Simulation summary

bixbyite In2O3 (space group Ia-3), Te on O's site, net spin 1 μB at charge +3 and 0 μB at charge +2, in a metastable form at charge +3 | hybrid DFT (HSE06) (remark: it has rearranged away from the named sites; one charge is never the lowest (negative U); the host also self-traps holes; such energies were too low in their lab check) | vertical optical transition energy for hole ionization at q = +3 1.83 eV
monoclinic HfO2 (space group P21/c), Mg on Hf's site next to a vacancy of O, on the O site with 3 Hf neighbours at a mean 2.08 Å, net spin 0 μB at charge +2 and 1 μB at charge +1 | DFT (r2SCAN) (remark: one charge is never the lowest (negative U); the host also self-traps holes; such energies were too low in their lab check) | vertical optical transition energy for hole ionization at q = +2 3.97 eV
α-aluminium oxide, Al-site Bi, spin state with total moment 1 μB for defect charge -1 and 0 μB for defect charge -2 | DFT (r2SCAN) (remark: such energies were too low in their lab check) | vertical photoionisation energy for electron release from charge state -2 2.13 eV | vertical PL energy, valence band hole captured by the defect at q = -2 5.02 eV